Computed values

Ga$_{2}$STe$_{2}$ (#44) (-0.75% biaxial strain parallel to (100)) was studied in r²SCAN (remark: doubtful: two programs disagree under PBEsol), where its hole effective mass m$_{h}$* harmonically averaged over directions equals 0.381 mₑ.

Ga$_{5}$AlAs$_{2}$Sb$_{4}$ (#5) was studied in GGA-PBEsol (remark: doubtful: the gap is so narrow that the bands may be inverted), where its hole effective mass m$_{h}$* harmonically averaged over directions equals 0.047 mₑ.

Within rev-vdW-DF2, MgGeO$_{3}$ (#61) is found to have a hole effective mass m$_{h}$* harmonically averaged over directions of 6.149 mₑ.

C$_{5}$H$_{8}$S$_{3}$ (#15) was studied in rVV10, where its hole effective mass m$_{h}$* harmonically averaged over directions equals 2.622 mₑ.

AgInSe$_{2}$ (#84) (-0.5% uniaxial strain parallel to [100]) was studied in r²SCAN (remark: doubtful), where its hole effective mass m$_{h}$* harmonically averaged over directions equals 0.829 mₑ.

Within rVV10, C$_{8}$H$_{18}$N$_{2}$S$_{4}$ (#12) is found to have a hole effective mass m$_{h}$* harmonically averaged over directions of 2.798 mₑ.

Within r²SCAN, NaAuH2S2 (Pm) (remark: doubtful) is found to have a hole effective mass m$_{h}$* harmonically averaged over directions of 1.089 mₑ.

Within MS-B86bl, Hf$_{2}$TiSiO$_{8}$ (#10) is found to have a hole effective mass m$_{h}$* harmonically averaged over directions of 1.923 mₑ.

Within r2SCAN+D3(BJ), SnP (#36) is found to have a hole effective mass m$_{h}$* harmonically averaged over directions of 0.379 mₑ.

Cs$_{2}$TeCl$_{2}$Br$_{4}$ (#139) was studied in HLE16, where its hole effective mass m$_{h}$* harmonically averaged over directions equals 2.583 mₑ.

Within r²SCAN, NiGeO$_{3}$ (#155) (R32 configuration, 88% heteroatomic pairs) (remark: not the ground state) is found to have a hole effective mass m$_{h}$* harmonically averaged over directions of 1.982 mₑ, a largest atomic spin magnetic moment of 1.662 μ_B and a relative energy taking the R-3 atomic ordering with 25% unlike-species pairs as zero of 62.82 meV/atom.

Within GGA-PBEsol, ordered Sr$_{0.5}$Ca$_{0.5}$Y$_2$O$_4$ (Amm2, No. 38) (remark: doubtful) is found to have a hole effective mass m$_{h}$* harmonically averaged over directions of 1.353 mₑ.

SnPb$_{4}$SeTe$_{4}$ (#139) was studied in r²SCAN, where its hole effective mass m$_{h}$* harmonically averaged over directions equals 0.112 mₑ.

Sn$_{2}$HfPbO$_{6}$ (#99) was studied in r²SCAN (remark: doubtful), where its hole effective mass m$_{h}$* harmonically averaged over directions equals 0.767 mₑ.

Within GGA-PBEsol, CsRbCu$_{4}$Cl$_{4}$I$_{2}$ (#6) (remark: doubtful) is found to have a hole effective mass m$_{h}$* harmonically averaged over directions of 2.410 mₑ.

InGaSTe (#46) was studied in r²SCAN, where its hole effective mass m$_{h}$* harmonically averaged over directions equals 0.265 mₑ.